DFT results

AlCuHg2Se4 (Cm, monoclinic), +2% [001] uniaxial strain by M06-HF → theoretical smallest valence-to-conduction band gap at the same k-point 5.712 eV